DFT results

PBE0@PBE run on InI (space group Cmcm, no. 63), isolated sheet, thickness of 2 layers finished: theoretical Eg^dir = 2.894 eV
DFT (r2SCAN) run on ordered Hf0.5Zr0.5Nb2CN2 (space group C2/m, no. 12) finished: formation energy per atom = -1.28 eV per atom
DFT (PBEsol) run on ordered Ta0.5Nb0.5C (space group P3m1, no. 156) finished: N(E) within ~0.4 eV of EF = 0.768 states/eV per atom
RPBE run on Bi2Se3O10 (space group C2/c, no. 15), neutral Se vacancy defect (4-fold site), 30-atom cell, μi = μi(pure element) finished: defect formation enthalpy ΔHf = 2.70 eV